Simulation summary

Calculations on the 12 O atoms (those within 4 Å of the defect) at interstitial H (charge -1; as H on metal; nearest metals In at 1.9 Å, In at 2.1 Å, In at 2.9 Å, In at 3.3 Å and In at 3.4 Å) in amorphous In2O3 (a-In2O3) with DFT (r2SCAN) (remark: not checked against measurements; a learned potential made the glass; usually not the lowest form at this charge; without the cell's charged background, about 0.2 eV higher per unit of positive charge) yield an average initial-state O 1s core-level binding energy shift relative to the same atoms in the defect-free structure of -0.09 eV.
Calculations on the 10 O atoms (those within 4 Å of the defect) at interstitial H (charge -1; as H on metal; nearest metals Ga at 1.5 Å, In at 2.0 Å, In at 2.8 Å, Ga at 3.1 Å and In at 3.5 Å) in amorphous InGaO_x (In/Ga = 1/1) with DFT (r2SCAN) (remark: not checked against measurements; a learned potential made the glass; usually not the lowest form at this charge; without the cell's charged background, about 0.2 eV higher per unit of positive charge) yield an average initial-state O 1s core-level binding energy shift relative to the same atoms in the defect-free structure of -0.13 eV.
Calculations on the 12 O atoms (those within 4 Å of the defect) at interstitial H (charge -1; as H on metal; nearest metals Ga at 1.5 Å, Ga at 2.4 Å, Ga at 3.1 Å, Ga at 3.2 Å and Ga at 3.3 Å) in amorphous Ga2O3 (a-Ga2O3) with DFT (r2SCAN) (remark: not checked against measurements; a learned potential made the glass; usually not the lowest form at this charge; without the cell's charged background, about 0.2 eV higher per unit of positive charge) yield an average initial-state O 1s core-level binding energy shift relative to the same atoms in the defect-free structure of -0.28 eV.
Calculations on the 11 non-hydroxyl O atoms (those within 4 Å of the defect) at interstitial H (charge -1; as a hydroxyl; nearest metals Zn at 2.3 Å, Zn at 2.4 Å, In at 2.5 Å, Zn at 2.7 Å and Ga at 2.8 Å) in amorphous indium gallium zinc oxide with an atomic ratio of In:Ga:Zn = 5:1:3 with DFT (r2SCAN) (remark: not checked against measurements; a learned potential made the glass; the structure isn't a minimum in HSE06; it may ionize in a larger cell; metals trap two of the electrons, and in HSE06 such forms are almost never as stable as charge +1; includes a lasting rearrangement of the glass; without the cell's charged background, about 0.2 eV higher per unit of positive charge) yield an average initial-state O 1s core-level binding energy shift relative to the same atoms in the defect-free structure of -0.20 eV.
With PBEsol on HSE06 geometries, we obtain for the model's 22 O atoms bonded to two Si in the amorphous SiO2 on the channel's lower face in a stack of HfO2/SiO2 on Si0.5Ge0.5(001) pseudomorphically strained to Si (remark: atoms' shifts narrowly missed their lab check; one small model of the interface; the alloy is an ordered stand-in; includes this model's interface dipole) a mean initial-state O 1s binding energy relative to its average within the amorphous SiO2 film on the top face of the channel of 0.03 eV, a lowest O 1s binding energy shift in the initial-state approximation with respect to the average line position within the amorphous SiO2 on top of the channel of -0.61 eV and a highest O 1s binding energy shift neglecting final-state effects, measured from the average line inside the amorphous SiO2 atop the channel of 0.70 eV.
With DFT (r2SCAN), we obtain for the 13 O atoms (those within 4 Å of the defect) at an O vacancy holding one H (charge -1; as H on metal; the missing O was bonded to 1 In and 2 Ga; nearest metals In at 1.7 Å, Ga at 1.9 Å, Ga at 1.9 Å, Ga at 3.2 Å and Ga at 3.6 Å) in amorphous indium gallium zinc oxide with an atomic ratio of In:Ga:Zn = 1:4:1 (remark: not checked against measurements; a learned potential made the glass; metals trap two of the electrons, and in HSE06 such forms are almost never as stable as charge +1; without the cell's charged background, about 0.2 eV higher per unit of positive charge) an average initial-state O 1s core-level binding energy shift relative to the same atoms in the defect-free structure of -0.09 eV.
With DFT (r2SCAN), we obtain for the 96 O atoms in non-crystalline InGaZnO4 formed by cooling at 3 kelvin per picosecond (defect-free, quenched sample 6) (remark: not checked against measurements; a learned potential made the glass) an O 1s XPS binding energy shift from the all-O average (initial-state approximation, mean of the 6 sites bonded to 1 In and 3 Zn) of 0.03 eV.
With DFT (r2SCAN), we obtain for the 17 O atoms (those within 4 Å of the defect) at an O vacancy holding two H (charge 0; as two H on metals; the missing O was bonded to 1 In and 2 Zn; nearest metals Zn at 2.0 Å, In at 2.1 Å, Zn at 2.3 Å, In at 3.4 Å and In at 3.4 Å) in amorphous InZnO_x (In/Zn = 2/1) (remark: not checked against measurements; a learned potential made the glass) an average initial-state O 1s core-level binding energy shift relative to the same atoms in the defect-free structure of -0.11 eV.
Calculations on the 18 O atoms (those within 4 Å of the defect) at an O vacancy with one H 2.6 Å away (charge -1; as H on metal; the missing O was bonded to 3 In; the metals nearest to the vacant site are In at 1.9 Å, In at 2.2 Å, In at 2.3 Å, In at 2.9 Å and Zn at 3.2 Å) in amorphous indium gallium zinc oxide with an atomic ratio of In:Ga:Zn = 10:1:1 with DFT (r2SCAN) (remark: not checked against measurements; a learned potential made the glass; it may ionize in a larger cell; metals trap two of the electrons, and in HSE06 such forms are almost never as stable as charge +1; without the cell's charged background, about 0.2 eV higher per unit of positive charge) yield an average initial-state O 1s core-level binding energy shift relative to the same atoms in the defect-free structure of -0.11 eV.
With PBEsol on HSE06 geometries, we obtain for the model's 2 O atoms bonded to two Al and one Zn in the amorphous Al2O3 in a stack of amorphous Al2O3 on amorphous InGaZnO4 (remark: atoms' shifts narrowly missed their lab check; one small model of the interface) a mean initial-state O 1s BE shift vs. the mean line inside the a-Al2O3 of 0.14 eV, a lowest initial-state shift ΔE_B of the O 1s level relative to its mean in the interior of the amorphous Al2O3 of 0.03 eV and an upper end of the range of initial-state O 1s binding-energy shifts from the average line inside the a-Al2O3 of 0.25 eV.
With DFT (r2SCAN), we obtain for the 12 O atoms (those within 4 Å of the defect) at an O vacancy (charge +2; the missing O was bonded to 1 Ga and 3 Zn; nearest metals Ga at 1.8 Å, Zn at 2.0 Å, Zn at 2.3 Å, Zn at 2.5 Å and Ga at 2.9 Å) in amorphous indium gallium zinc oxide with an atomic ratio of In:Ga:Zn = 1:1:4 (remark: not checked against measurements; a learned potential made the glass; without the cell's charged background, about 0.2 eV higher per unit of positive charge) an average initial-state O 1s core-level binding energy shift relative to the same atoms in the defect-free structure of 0.45 eV.
Calculations on the 12 non-hydroxyl O atoms (those within 4 Å of the defect) at interstitial H (charge +1; as a hydroxyl; nearest metals Ga at 2.5 Å, In at 2.6 Å, Ga at 2.6 Å, In at 2.6 Å and Ga at 2.7 Å) in amorphous InGaO_x (In/Ga = 1/5) with DFT (r2SCAN) (remark: not checked against measurements; a learned potential made the glass; without the cell's charged background, about 0.2 eV higher per unit of positive charge) yield an average initial-state O 1s core-level binding energy shift relative to the same atoms in the defect-free structure of 0.12 eV.